Computed values

With transition-state theory on ωB97M-V//r²SCAN+rVV10, we obtain for the reaction O-H* + Hf(NEtMe)4 → O-Hf(NEtMe)3* + HNEtMe (Hf(NEtMe)4 = tetrakis(ethylmethylamido)hafnium) on a-SiO₂ in the dried state (surface concentration of free OH: 1.4/nm²) with Si sites that are strained and exposed (1.45 nm² cell, gas at 10 Pa) (remark: r2SCAN+rVV10 missed its lab check on sticking probabilities; no saddle was found; one patch of a glass that a learned potential made; the path is probably at a poor site; the slab has a lower form; with estimated vibrations) a log10 of the net rate per site in s⁻¹ at 150 °C, ignoring competing reactions of -5.8, a log10 of the net rate per site in s⁻¹ at 250 °C, ignoring competing reactions of -1.6, a log10 of the net rate per site in s⁻¹ at 350 °C, ignoring competing reactions of 1.2 and a log10 of the net rate per site in s⁻¹ at 450 °C, ignoring competing reactions of 3.0. Calculations on NH3 adsorbed on a full inhibitor layer of bis(dimethylamino)dimethylsilane (bound by SiMe2(NMe2)2 → SiC6H17N2* + ½ H2; 1.9 per nm²) on clean Ru(0001) surface (1.57 nm² cell) with r²SCAN+rVV10 (remark: the reference surface relaxed to a lower form) yield a nearest-neighbour distance from the molecule's N to surface Ru of 2.22 Å and a total Bader charge of the adsorbed molecule of 0.09 e.